Task: estimate the DFT-PBEsol result for LaLuCu2O6 (R32) (remark: doubtful: the cell and its end members may not have kept one structure).
Answer: LaCuO$_3$–LuCuO$_3$ mixing energy (R$\bar{3}$c endmembers as reference) 14.39 meV/atom